Calculated properties

Task: estimate the r2SCAN result for a free-standing 0.64 nm thick (0001) film of Ru in P63/mmc (3 atomic layers, with 7.9 O atoms/nm² adsorbed in an ordered layer on the top face) (remark: this method missed its lab check on elements' work functions).
Answer: work function (mean of the top and bottom faces) 5.32 eV